Computed values

Compound  Symmetry  System  Method  Result
FeRu6Al5  Immm  -  r2SCAN  average net Bader charge per Fe atom 0.55 e; average net Bader charge per Ru atom -1.81 e; average net Bader charge per Al atom 2.06 e
SnGa4Pd3Sr2  P-4m2, tetragonal  119Sn Mössbauer parameters  r2SCAN  Sn Mössbauer isomer shift with respect to CaSnO3 or SnO2 1.85 mm/s; Sn quadrupole splitting 0.87 mm/s; principal EFG component Vzz at the Sn site -10.5 ×10²¹ V/m²; EFG asymmetry parameter η at the Sn site 0.00
ThCaH4  P4/mmm, tetragonal  -  r2SCAN  plasma energy 3.71 eV; r.m.s. Fermi speed 5.39 ×10⁵ m/s; resistivity–mean free path product (ρλ) 19.8 ×10⁻¹⁶ Ω m²; smallest intraband plasma frequency 3.13 eV; maximum Drude plasma frequency 4.66 eV; best-axis ρλ 12.7 ×10⁻¹⁶ Ω m²
AgMg4Sr5  P4/mmm, tetragonal  -  r2SCAN  shortest Sr–Ag bond length 3.44 Å; shortest Sr–Mg bond length 3.60 Å
Sn3InAu4Sr2  P-4m2, tetragonal  -  r2SCAN  plasma energy 5.13 eV; r.m.s. Fermi speed 7.92 ×10⁵ m/s; resistivity–mean free path product (ρλ) 15.3 ×10⁻¹⁶ Ω m²; smallest intraband plasma frequency 4.32 eV; maximum Drude plasma frequency 5.49 eV; best-axis ρλ 13.3 ×10⁻¹⁶ Ω m²
Al3Bi5Br12  R-3c, rhombohedral  -  r2SCAN+rVV10 shifted to the HSE06 gap  theoretical absorption onset energy minus bandgap 0.05 eV; direct absorption onset at α = 10 μm⁻¹ 2.31 eV; direct absorption coefficient at 589 nm 0.00 per μm; ideal solar cell efficiency η (thickness L = 0.5 μm, direct absorption) 17.4 %
BiGa3In4Ba2  P-4m2, tetragonal  -  r2SCAN  average Bader volume of Ba 29.6 Å³; average Bader volume of In 28.5 Å³; average Bader volume of Ga 26.0 Å³; average Bader volume of Bi 34.5 Å³
AlTc2Pa  P4/mmm, tetragonal  -  r2SCAN  ρλ figure of merit along the worst transport axis 10.3 ×10⁻¹⁶ Ω m²
CdCs4Sb2  R-3m, rhombohedral  -  HSE06  theoretical energy gap 1.36 eV
BaYP2O8  C2/m, monoclinic  -  HSE06  theoretical smallest direct band-gap energy Eg,dir 1.97 eV
MoWO4  Cmmm, orthorhombic  -  r2SCAN+U shifted to the HSE06 gap  refractive index na at 589 nm 3.15; b-axis refractive index at 589 nm 2.59; nc(589 nm) 2.87
RbSrCo2Br8  P-1  -  r2SCAN+U+rVV10  volume 32.9 Å³/atom
C17H10N2O4  P-1, triclinic  -  r2SCAN+rVV10  mh at 15° to [100] 4.6 m0; effective mass of holes at an angle of 17° to [101] 5.5 m0; hole mass 8° off the (010) normal 36 m0
TeSe2  C2/m  -  r2SCAN+rVV10  formation energy relative to the convex hull 58 meV per atom; E_coh 2.59 eV/atom; ρ_calc 4.92 g/cm3; heat of formation with spin-orbit effects included 0.044 eV/atom
CuZrGe  I4/mmm, tetragonal  -  r2SCAN  elastic modulus c11 239 GPa; elastic modulus c12 110 GPa; elastic modulus c13 72.9 GPa; elastic modulus c33 274 GPa; elastic modulus c44 72.7 GPa; elastic modulus c66 133 GPa
SnZnSi2O6  C2/c, monoclinic  -  r2SCAN  effective mass of holes at 3° to the c-axis 2.2 m0; hole mass 3° off the bc-plane normal 19 m0; hole effective mass along the b axis 22 m0
K2HoScTe4  P2/m  -  r2SCAN+rVV10 shifted to the HSE06 gap  RI (long-wavelength limit) 2.58; high-frequency dielectric constant ε∞ 6.63; optical constant n at 589 nm 3.00; long-wavelength birefringence 0.220; Δn(589 nm) 0.494; direct absorption onset at α = 1 μm⁻¹ 2.32 eV
K2Hg(BrO3)2(NO3)2  Pnnm  -  r2SCAN shifted to the HSE06 gap  refractive index na at 589 nm 1.79; b-axis refractive index at 589 nm 1.66; nc(589 nm) 1.84
thallium(I) chromate (Tl2CrO4)  Pnma, orthorhombic  -  r2SCAN  conduction-band effective mass 3.50 m0
AuAgYLa  F-43m, cubic  -  r2SCAN  volume 25.4 Å³/atom
ZrBa4O6  R-3c, rhombohedral  -  r2SCAN shifted to the HSE06 gap  RI (long-wavelength limit) 1.97; high-frequency dielectric constant ε∞ 3.88; optical constant n at 589 nm 2.01; long-wavelength birefringence 0.033; Δn(589 nm) 0.036; Abbe value 33
PdRhCo4  F-43m, cubic  -  r2SCAN  unscreened plasma energy of the conduction electrons 5.78 eV; lowest plasmon excitation energy 8.79 eV; localised surface plasmon Q factor (−ε1/ε2) for 633 nm light 0.08; αs (opaque sample) 35 %; fraction of daylight transmitted by a 10-nm-thick film 18 %; mean imaginary dielectric constant ε₂ due to interband transitions at wavelengths of 800 to 2500 nm 32
Mg2AgRb3Cl9  P-3m1, trigonal  -  r2SCAN+rVV10  local magnetic moment on Ag 0.38 μ_B
Ruddlesden–Popper TiLaNaO4  -  -  HSE06  theoretical energy gap 4.25 eV